Calculated properties

Formula; Symmetry; System; Method; Remark; Result
tin at the symmetric [1̄11] tilt boundary Σ13 (431) of bcc molybdenum; -; on Mo sites, solute coverage 0.99 atoms/nm²; r2SCAN + Landauer transport; "this method missed its lab check on pure metals' clean boundaries; may not be converged"; "ΔRA relative to the clean boundary 0.020 fΩ m²; area-specific resistance 0.830 fΩ m²; 1 − T̄ (T̄ = mean electron transmission probability) 49.6 %; Landauer conductance per unit area 0.5974 ×10¹⁵ S/m²"
reaction 3 MoF5(g) + 6 SiH3CH3(g) → Mo3Si(s) + 5 SiF3CH3(g) + 9 H2(g) + CH3(g); -; -; ωB97M(2) with measured sublimation enthalpies and rev-vdW-DF2's formation energy of the solid; the same calculation in ωB97M-V missed its lab check; ΔH_rxn(298 K) -21.81 eV
α-cristobalite SiO2(101) with 4.9 single silanols per nm²; -; band of the symmetric C-H stretch of CH3 bonded to C (3 modes per cell) at the reacting site after the step O-H* + Hf(OEt)4 → O-Hf(OEt)3* + EtOH, 1.6 nm² cell; rev-vdW-DF2; the product may have lower forms; average length of the bonds undergoing the stretching vibration 1.103 angstrom
gaseous TiCl4(py); -; name: tetrachloro(pyridine)titanium; G0W0@ωB97X-D3(BJ)//ωB97X-D3(BJ); not checked against measurements; "IE of occupied level 7, numbered from the top with degenerate levels merged 12.1 eV; IE of occupied level 8, numbered from the top with degenerate levels merged 12.2 eV; IE of occupied level 9, numbered from the top with degenerate levels merged 12.4 eV; IE of occupied level 10, numbered from the top with degenerate levels merged 12.7 eV; IE of occupied level 11, numbered from the top with degenerate levels merged 12.7 eV; IE of occupied level 12, numbered from the top with degenerate levels merged 13.4 eV"
TaN; P6̄2m; (101̄0) cleavage, ε-phase, cleavage through a 1.50 Å interlayer gap giving mixed Ta–N and pure Ta terminations; DFT-r2SCAN; "not checked against measurements; r2SCAN probably overstates the clean faces' magnetism; may depend on the slab's thickness"; relaxed cleavage energy (sum over both faces, 1×1 cell) 6.52 J/m²
Cl-covered Si(100)-p(2×1) with all dimers doubly occupied (one Cl per dimer Si); -; "surface Si atom (bonded to 3 Si, and to F of the adsorbate; 2.0 Å below the adsorbate-free surface's top heavy atom) beside reacted TaF5 (turned into ClF5Ta (with Cl from the slab, on Si)), surface concentration Γ = 0.85 nm⁻²"; r2SCAN ΔSCF on r2SCAN+rVV10 geometries; "its lab check passed, but had no case like this; other products may be lower"; "BE(Si 2p3/2) relative to E_vac of the surface prior to adsorption (single-line experimental calibration) 106.40 eV; Si 2p3/2 chemical shift referenced to the substrate's own Si 2p3/2 line 1.47 eV; Si 2p3/2 XPS shift due to initial-state effects, measured from the substrate's own peak 1.16 eV; ΔBE_final(Si 2p3/2) vs. substrate peak 0.31 eV"
H-substituted IrSi(011) (Si-terminated, one Si → H, site depth 2.7 Å); -; indexed with b < a < c; BEEF-vdW on rescaled rev-vdW-DF2 geometries; the same calculation in rev-vdW-DF2 missed its lab check on pure metals; substitutional energy of H in place of Si (H from ½ H₂ gas, Si to bulk Si) 2.87 eV
surface reaction MoO₂Br₂(ads) + SiCl₃(ads) → MoO₂Br(ads) + SiBrCl₃(ads) on Si-terminated Mo₅Si₃(110); -; -; harmonic transition-state theory on rev-vdW-DF2; "this method missed its lab check on barriers; only an estimate, as no saddle converged"; "log10(kf/s⁻¹) at 200 °C, per site at unit coverages -1.2; log10(kf/s⁻¹) at 300 °C, per site at unit coverages 1.4; log10(kf/s⁻¹) at 400 °C, per site at unit coverages 3.3; common logarithm of the rate constant of the back reaction in s⁻¹ per site, at 300 °C and unit coverages 9.6"
NbAs; I4₁md; unsupported (112) film with a thickness of 0.68 nm, made, 6 atomic planes, asymmetric terminations, Nb-terminated upper surface with an ordered array of 3.2 O adatoms per nm², 300 K, current parallel to [11̄0]; RPBE on rescaled r2SCAN geometries; "not checked against measurements; functionals differ widely on its moments; another spin state competes"; "ballistic conductance per unit width at E − EF = -0.2 eV 1.10 G₀/nm; ballistic conductance per unit width at E − EF = -0.1 eV 1.39 G₀/nm; ballistic conductance per unit width at E − EF = +0.1 eV 2.05 G₀/nm; ballistic conductance per unit width at E − EF = +0.2 eV 2.29 G₀/nm"
β-phase Si₃N₄ (0001) surface with areal densities of 6.0 OH/nm² and 6.0 NH/nm²; -; band of the Si-O stretch of OH bonded to Si (3 modes per cell) at the reacting site after the step O-H* + Hf(NMe2)4 → O-Hf(NMe2)3* + HNMe2, cell area 1.5 nm²; r2SCAN+rVV10; "such values missed their lab check in r2SCAN+rVV10; the product may have lower forms"; "intensity-weighted band center in the harmonic approximation 911 1/cm; harmonic frequency of the deuterated isotopologue (D replacing H) 909 1/cm"
monoclinic HfO₂; -; defect pair of O-site S and Hf-site Sr, charge +1, spin 1/2, on the O site with 3 Hf at a mean 2.08 Å, about C1 symmetry, nucleus: O with 1 S at 2.03 Å and 3 Hf at 2.15 to 2.21 Å, 2.03 Å from the atom with the most spin; DFT-HSE06; this charge is never the stable one; "¹⁷O HFC principal value Aii (lowest in magnitude) -14.8 MHz; oxygen-17 hyperfine interaction tensor eigenvalue with the middle absolute value -15.8 MHz; largest-magnitude principal value of the ¹⁷O hyperfine tensor -125 MHz; core contribution to the ¹⁷O Fermi contact term 30.8 MHz"
MgZnO₂ (Pmc21) with 6.25% of the Mg sites occupied by Ge (1.3×10²¹ cm⁻³); -; periodically doped ordered alloy, neutral impurities, r2SCAN cell parameters from before doping, excluding SOC; TASK on r2SCAN geometries; "not checked against measurements; the valence band edge is ill-defined"; "calculated Ē_IB − E_VBM of the lowest in-gap impurity band 0.19 eV; calculated lower band edge of the lowest impurity band inside the band gap above the valence-band top 0.10 eV; calculated upper edge of the lowest in-gap impurity band above the VBM 0.28 eV; filling of the lowest impurity band in the gap 100 %; fraction on Ge of the lowest impurity band in the gap 0.0 %; weight on atoms neighboring Ge of the lowest impurity band in the band gap 22 %"
2H-stacked WSe₂ (P63/mmc) in which ruthenium substitutes for 4.17% of the tungsten atoms (impurity density 6.7×10²⁰ cm⁻³); -; bulk layered material, dopants in the neutral charge state, periodically repeated, pristine-host r2SCAN+rVV10 cell, C2v (mm2) point symmetry at the dopant site, without SOC; LAK on r2SCAN+rVV10 geometries; "not checked against measurements; another form is close in energy, and other methods may prefer it"; "shift of the valence band maximum on doping, referenced to the host atomic cores -0.112 eV; VBM spectral weight 81 %; ruthenium character of the valence band edge 4.7 %; energy shift of the bottom of the conduction band on doping, with the cores of the host atoms lined up -0.066 eV; Bloch spectral weight of the CB edge 81 %; Ru contribution to the conduction band minimum 6.7 %"
wurtzite ZnO; P63mc; Pb on Zn's site, net spin 0 μB at charge +2 and 1 μB at charge +1; DFT-HSE06; "from an extrapolated curve; such barriers missed their lab check, and real ones can be far lower"; classical activation energy for electron capture at charge +2, from the CC diagram 0.14 eV
the gas-phase oxidative addition Ir(hfac)(CO)2 + SiH2Cl2 → Ir(SiH2Cl)(hfac)Cl(CO)2; -; hfac: hexafluoroacetylacetonate; ωB97M-V//ωB97X-D3(BJ); -; "κ_Eck at 100 °C for the highest-lying TS 1; κ_Eck at 200 °C for the highest-lying TS 1; κ_Eck at 300 °C for the highest-lying TS 1; κ_Eck at 400 °C for the highest-lying TS 1"
amorphous In-Ga-Zn oxide (In:Ga:Zn = 2:1:2); -; Ga atom (bonded to 4 O at 1.83 to 1.90 Å), defect-free, quenched sample 6; LAK on r2SCAN geometries; "such values missed their lab check; a learned potential made the glass"; ⁷¹Ga quadrupole coupling constant (C_Q) 17.9 MHz
zinc blende GaAs; -; defect pair of As-site C and an As vacancy, M_tot = 0 μ_B at q = 0, M_tot = 1 μ_B at q = -1, metastable state at q = 0; DFT-r2SCAN; "one charge is never the lowest (negative U); such values missed their lab check"; emission linewidth at 0 K for hole capture by the -1 charge state 0.12 eV
4H-SiC(0001) with one OH on every top-layer Si atom; -; ordered monolayer of the silanetriol C11H27NO3Si (O-H* + R-Si(OH)3 → O-Si(OH)2R* + H2O, R = 11-aminoundecyl), molecular coverage 4.07 nm⁻², 1 per periodic cell; optB88-vdW on rev-vdW-DF2 geometries; "this kind of calculation missed its lab check; on the hexagonally stacked one of this polytype's two terraces; such changes were mostly too negative; the silanes aren't cross-linked; the uncoated slab has two close forms, which differ in work function"; ΔΦ (vacuum level shift, no band bending) -0.26 eV
Br-covered Si(001)-2×1; -; neutral Bi atom on Si's site, 2.36 nm² cell; RPBE//r2SCAN+rVV10; r2SCAN+rVV10 missed its lab check; "energy change on moving the atom from the ninth to the sixth layer 0.00 eV; segregation energy from the ninth atomic layer to the top atomic layer, with that site's Br released to the gas as ½ Br₂, negative if favourable -1.02 eV"
amorphous In-Ga oxide (In:Ga = 1:1); -; O atom (bonded to 3 In at 2.03 to 2.12 Å), defect-free, quenched sample 5; r2SCAN with semicore states; "such values missed their lab check; a learned potential made the glass"; oxygen-17 quadrupolar coupling C_Q 5.59 MHz
a-InZnO (In:Zn = 2:1); -; "In atom (bonded to 6 O; 3.63 Å from the defect) at an O vacancy holding one H (charge +1; as H on metal; the missing O was bonded to 2 In and 1 Zn; nearest metals Zn at 1.8 Å, In at 2.1 Å, In at 2.6 Å, In at 3.7 Å and Zn at 3.8 Å)"; HSE06 on r2SCAN geometries; "such values missed their lab check, which had only other elements; a learned potential made the glass; includes a lasting rearrangement of the glass"; ¹¹⁵In quadrupolar coupling constant C_Q -231 MHz
HfZrO₄; Pc; defect pair of O-site C and Hf-site Ga, polar orthorhombic phase, Hf and Zr in alternate (001) planes, charge 0, spin 1/2, on the O site with 2 Hf and 1 Zr at a mean 2.11 Å, about C1 symmetry, nucleus: Zr with 7 O at 2.08 to 2.24 Å, 3.1 Å from the atom with the most spin; DD-PBE0 on HSE06 geometries; this charge is never the stable one; "⁹¹Zr nuclear quadrupole coupling constant (NQCC) -34.6 MHz; net unpaired spin inside the atomic Voronoi polyhedron 0.011 electrons"
(CH₃)₃CNH₂* → CH₃C(CH₂)(CH₃)NH₂* + H* on Rh(111) precovered with 3.0 CH₂CHCH₂/nm²; -; surface cell area 1.01 nm²; RPBE//rev-vdW-DF2; -; change in apparent activation energy relative to the clean surface, both measured from the gas phase 1.80 eV
F-decorated N vacancy near the interface of Al₀.₂₅Ga₀.₇₅N grown pseudomorphically on GaN(0001); -; 1.6 Å into the Al0.25Ga0.75N from interface 2, the N face, (000-1), of GaN against Al0.25Ga0.75N; HISS; "one site in one model; the same calculation in HSE06 missed its lab check"; (+2/0) charge transition level above the VBM of GaN 3.01 eV
reaction 1/2 [RuCl2(CO)3]2(g) + 5/3 Al(C2H5)3(g) → RuAl(s) + 2/3 AlCl3(g) + 5 C2H4(g) + 3 CO(g) + 5/2 H2(g); -; -; r2SCAN+rVV10//rev-vdW-DF2; this method missed its lab check, putting depositions too far uphill; "electronic energy of reaction 4.94 eV; ΔG at 200 °C with each gas at 1 bar -1.74 eV; ΔG at 300 °C with each gas at 1 bar -2.95 eV; ΔG at 400 °C with each gas at 1 bar -4.13 eV"
NbB2; P6/mmm; Al migration by the vacancy mechanism, on Nb's site, paired with a vacancy of Nb; PBEsol on r2SCAN geometries; "not checked against measurements; activation energies built on it missed their lab check"; "in-plane migration barrier, (001) plane 5.51 eV; upper bound on the barrier to 3D long-range migration, Em 8.41 eV; E_saddle,max (solute hops) − E_min (solute–vacancy pair) 1.44 eV"
otherwise H-covered GaN(0001); -; "reaction H2O(g) + Cl* → OH* + HCl(g) (exchange with a surface group; the molecule's H atom bonds to the surface group's Cl atom, and the rest of the molecule stays on the surface) at a surface Ga atom, H on three top atoms in four, a neighbouring Ga bears H, 1.05 nm² cell"; RPBE//r2SCAN+rVV10; "not checked against measurements; no saddle was found"; surface reaction barrier from the adsorbed reactant, E_act 1.68 eV
gas-phase silylation W((CH3)3CN)2(N(CH3)2)2 + Si2H6 → W((CH3)3CN)2(N(CH3)2)(SiH3) + SiH3N(CH3)2; -; -; PBE0-D3(BJ)//ωB97X-D3(BJ); not checked against measurements; enthalpy of the singlet transition state relative to the separated reactants at 298 K 64.4 kJ mol⁻¹
(1̄11) surface of monoclinic ZrO₂, originally clean, then Cl-substituted (O replaced by 2 Cl, 0.8 per nm²); -; recoil ejection of Cl from the surface, 1.33 nm² slab at 0 K, Cl launched along the outward normal from 0.16 Å below the top atom, 2 bonds to substrate Zr; DFT-r2SCAN; on a coarse k-mesh that may miss the band edges; calculated band gap Eg of the slab prior to recoil 4.08 eV
a-InZnO (In:Zn = 5:1); -; In atom (bonded to 6 O at 2.07 to 2.42 Å), sample 3, generated by quenching, no defect introduced; LAK on r2SCAN geometries; "such values missed their lab check, which had only other elements; a learned potential made the glass"; ¹¹⁵In quadrupolar coupling constant C_Q 142 MHz
bare Cu(111); -; "O atom (bonded to C and Hf; one of 2 alike) of intact adsorbed Hf(OtBu)4, coverage 0.67 per nm²"; r2SCAN+rVV10; -; "bond length d(O-C) 1.42 angstrom; bond length d(O-Hf) 1.91 angstrom; height along the surface normal, measured from the adsorbate-free slab's topmost heavy atom 3.7 angstrom"
amorphous In-Ga-Zn oxide (In:Ga:Zn = 5:1:6); -; "O atom (bonded to 4 In; to 3 In without the defect; 2.74 Å from the defect) at an O vacancy holding two H (charge 0; as two H on metals; the missing O was bonded to 1 In and 2 Zn; nearest metals Zn at 1.9 Å, In at 2.1 Å, Zn at 2.1 Å, Zn at 2.8 Å and Zn at 3.0 Å)"; HSE06 on r2SCAN geometries; "such values missed their lab check; a learned potential made the glass; includes a lasting rearrangement of the glass"; oxygen-17 quadrupolar coupling C_Q 3.43 MHz